{"formula": "an O vacancy with 2 N in place of 2 O beside it near the interface of amorphous HfO2 on monolayer MoS2", "case": "1.1 Å into the amorphous HfO2 from interface 1", "xc": "HSE06+D3(BJ)", "remark": "one site in one model; shallow levels aren't counted; involves a charge at which two N have bonded as N2 or its anion; the defect moves or rebonds away from this site; includes a wider rearrangement of the stack", "stable charge with the Fermi level at the VBM of monolayer MoS2 [e]": 6, "stable charge with the Fermi level at the CBM of monolayer MoS2 [e]": 0.00}